Crystal; Space group; Theory; Remark; Result
MnPd2Ga; Fm-3m; r²SCAN; -; average volume per atom 14.6 Å^3/atom
Cs2HgTe2; I4/mmm; rMGGAC; -; "directional harmonic mean hole mass ⟨1/mh*⟩⁻¹ 1.229 mₑ; median optical transition energy 5.749 eV"
In2PAs; P3m1; r²SCAN; without LO-TO splitting; top zone-centre optical mode 329 cm^-1
La2OS2; Ibam; r²SCAN; -; average volume per atom 22.6 Å^3/atom